Crystal & Symmetry & Case & Functional & Remark & Result & measured \\
\hline
SnSiO₄ & Pmma & - & HSE & - & mass density 2.659 g/cm³; avg. NN distance rNN 1.701 Å & - \\
Na2NiO3 & C2/m & - & GGA-PBEsol & - & mass density 4.194 g/cm³; avg. NN distance rNN 2.016 Å; cell length a 5.146 Å; unit-cell parameter b 8.925 Å; lattice parameter c 5.555 Å; ∠(a, c) of the conventional cell 108.6 deg & - \\
Y₃Li₄Ge₄ & Immm & - & r²SCAN & - & mass density 4.710 g/cm³; avg. NN distance rNN 2.683 Å; cell length a 4.304 Å; unit-cell parameter b 6.700 Å; lattice parameter c 14.30 Å; average of the 5 shortest interatomic distances from the Li site 2.587 Å & - \\
Cu₃Ga₂Sb & P4/mmm & - & r²SCAN & - & mass density 7.985 g/cm³; avg. NN distance rNN 2.649 Å; cell length a 3.110 Å; lattice parameter c 9.712 Å; average of the 12 shortest interatomic distances from the Ga site 2.736 Å & - \\
RhNi₇ & Fm3̄m & -1.6% (001) biaxial strain & GGA-PBEsol & - & mass density 9.935 g/cm³; avg. NN distance rNN 2.448 Å; minimum first-shell coordination distance d_min of Rh 2.448 Å; distance from rhodium to the furthest atom in its first coordination sphere 2.491 Å; strain along the (001) plane normal 1.856 % & - \\
antimony pentoxide & Pbam & - & r²SCAN & - & mass density 6.309 g/cm³; avg. NN distance rNN 1.943 Å; cell length a 6.237 Å; unit-cell parameter b 7.282 Å; lattice parameter c 3.749 Å; d_min(Sb–any atom) 1.906 Å & Sb2O5 (C2/c): density 6.7 g/cm³ \\
Sr₂BaNbO₆ & C2/m & - & r²SCAN & - & mass density 5.061 g/cm³; avg. NN distance rNN 2.151 Å; cell length a 10.39 Å; unit-cell parameter b 6.058 Å; lattice parameter c 6.130 Å; ∠(a, c) of the conventional cell 121.4 deg & - \\
MnRhGa & Pnma & - & GGA-PBEsol & not the ground state & mass density 9.494 g/cm³; avg. NN distance rNN 2.515 Å; cell length a 5.122 Å; unit-cell parameter b 4.090 Å; lattice parameter c 7.600 Å; average of the 16 shortest interatomic distances from the Mn site 2.914 Å & - \\
VSb₃S₈ & R3̄m & - & r2SCAN+D3(BJ) & - & mass density 4.175 g/cm³; avg. NN distance rNN 2.489 Å; cell length a 7.257 Å; lattice parameter c 17.60 Å; average of the 3 shortest interatomic distances from the S site 2.540 Å & - \\
CuMoF₆ & P6₃/mmc & - & r²SCAN & - & mass density 3.986 g/cm³; avg. NN distance rNN 2.012 Å; cell length a 5.165 Å; lattice parameter c 9.862 Å; average of the 12 shortest interatomic distances from the Cu site 2.899 Å & - \\
strontium aluminum niobate & P4/mmm & P4/mmm site ordering, fraction of unlike pairs = 67% & HSE & - & mass density 5.478 g/cm³; avg. NN distance rNN 2.100 Å & - \\
SbS & C2/m & - & rVV10 & - & mass density 4.626 g/cm³; avg. NN distance rNN 2.578 Å; cell length a 14.06 Å; unit-cell parameter b 3.858 Å; lattice parameter c 4.153 Å; ∠(a, c) of the conventional cell 101.3 deg & - \\
ZnCu₄In & F4̄3m & - & r²SCAN & - & mass density 8.765 g/cm³; avg. NN distance rNN 2.577 Å; cell length a 6.905 Å; average of the 16 shortest interatomic distances from the Zn site 2.894 Å & - \\
Nb₈Al & C2/m & - & r²SCAN & - & mass density 7.996 g/cm³; avg. NN distance rNN 2.825 Å; cell length a 10.32 Å; unit-cell parameter b 9.773 Å; lattice parameter c 3.353 Å; ∠(a, c) of the conventional cell 108.9 deg & - \\
ScIn₃S₆ & R32 & R32 site ordering, fraction of unlike pairs = 38% & HSE & - & mass density 4.413 g/cm³; avg. NN distance rNN 2.557 Å; cell length a 6.554 Å; lattice parameter c 35.31 Å & - \\
Co3Pd2Fe3 & P3m1 & - & GGA-PBEsol & - & mass density 9.665 g/cm³; avg. NN distance rNN 2.493 Å; cell length a 2.587 Å; lattice parameter c 16.52 Å; average of the 12 shortest interatomic distances from the Fe site 2.556 Å & - \\